trigonal Ti₂HfSiC₄ (space group P3m1, no. 156), (0001) plane strained biaxially by +1.6%, remaining dimensions unchanged / r2SCAN+D3(BJ)-ATM (remark: doubtful) / average electronic part of the relative permittivity 13.94 / mean long-wavelength refractive index 3.733